DFT results

Crystal & Symmetry & Case & Functional & Result \\
\hline
Hg6SeS2Te3 & P31m & on the lattice of Cd6SeS2Te3 & PBEsol & ⟨d$_{NN}$⟩ 2.614 Å; mean Hg-site bond distance (CN = 4) 2.690 Å \\
La1 N4 Sc3 & Cmmm & on the lattice of YSc3N4 & PBE & ⟨d$_{NN}$⟩ 2.257 Å; mean La-site bond distance (CN = 6) 2.418 Å \\
fresnoite (Ba$_{2}$TiSi$_{2}$O$_{8}$) & - & +4.5% biaxial strain in the (001) plane, other dimensions held & r²SCAN & ⟨d$_{NN}$⟩ 1.818 Å; distance from titanium to the closest atom in its first coordination shell 1.678 Å; longest Ti–X distance (X = first-shell neighbor) 1.678 Å \\
Hf3 N4 Zr1 & Cmmm & on the lattice of Hf3TiN4 & PBEsol & ⟨d$_{NN}$⟩ 2.209 Å; mean Zr-site bond distance (CN = 6) 2.243 Å \\
Ge2 Sc2 Se5 & - & ultrathin sheet, -1% biaxial strain in its plane & LDA & ⟨d$_{NN}$⟩ 2.657 Å; vertical height h between the lowest and highest atoms 12.69 Å; distance from selenium to the closest atom in its first coordination shell 2.561 Å; longest Se–X distance (X = first-shell neighbor) 2.808 Å \\
Cd2 O6 Si1 Sn1 & R3 & on the lattice of Mg2SnSiO6 & r²SCAN & ⟨d$_{NN}$⟩ 1.839 Å; mean Cd-site bond distance (CN = 6) 2.202 Å \\
Ge2 Si3 Sn1 & P3m1 & +2.4% biaxial strain in the (10-10) plane, other dimensions held & PBEsol & ⟨d$_{NN}$⟩ 2.461 Å; distance from germanium to the closest atom in its first coordination shell 2.462 Å; longest Ge–X distance (X = first-shell neighbor) 2.583 Å \\
N1 Zr1 & F-43m & on the lattice of NbN & LDA & ⟨d$_{NN}$⟩ 2.034 Å; mean Zr-site bond distance (CN = 4) 2.034 Å \\
C4 Mo1 Nb1 Ti2 & P2/m & on the lattice of Ti2HfMoC4 & r²SCAN & ⟨d$_{NN}$⟩ 2.194 Å; mean Nb-site bond distance (CN = 6) 2.223 Å \\
Sc2GaN3 & I4/mmm & on the lattice of Sc2InN3 & LDA & ⟨d$_{NN}$⟩ 2.212 Å; mean Ga-site bond distance (CN = 6) 2.237 Å \\
B1 In2 Sb3 & Imm2 & +2.4% uniaxial strain along [001], other dimensions held & r²SCAN & ⟨d$_{NN}$⟩ 2.504 Å; distance from boron to the closest atom in its first coordination shell 2.302 Å; longest B–X distance (X = first-shell neighbor) 2.478 Å \\
Hg3 S1 Te2 & P3m1 & +1.5% uniaxial strain along [0001], other dimensions held & PBEsol & ⟨d$_{NN}$⟩ 2.696 Å; distance from sulfur to the closest atom in its first coordination shell 2.549 Å; longest S–X distance (X = first-shell neighbor) 2.672 Å \\